formula & space group & theory & result & experimental value \\
\hline
Cs2PoSe2 & Immm & r2SCAN meta-GGA & density ρ 5.40 g/cc; ΔE vs. competing phases -72 meV per atom; cohesive energy (E_coh) 2.75 eV/atom & - \\
zinc-blende AlAs & F-43m & r²SCAN, of the electrons alone, at long wavelengths & Δn 0.000; refractive index n 2.860 & refractive index 3.18 (at the band-gap energy) \\
rhombohedral cesium beryllium phosphide Cs4BeP2 & R-3m, no. 166 & r²SCAN+rVV10, Reuss's bound at 300 K & Reuss bulk modulus at 300 K from dispersion-corrected r2SCAN 15 GPa & - \\
tetragonal rubidium platinum boride RbPt2B2 & I4/mmm, no. 139 & r2SCAN meta-GGA & hyperbolic bandwidth 0.79 eV; CIE 1976 a,b chroma 30; lightness L* 73; colour coordinate a* -4; colour coordinate b* 30; minimum principal-axis plasma energy ħω_p,min 1.25 eV & - \\